First-principles data

The N self-interstitial (N(i)) in wurtzite gallium mononitride (q = +2, point group C1, approximately Cs) was studied in RPBE at r2SCAN's lattice, where its N–N bond length at the defect equals 1.202 Å.